* Sn3Hf2S10 [P-3m1, trigonal]: r²SCAN+D3(BJ) hole mass (harmonic mean over directions) 1.027 m_e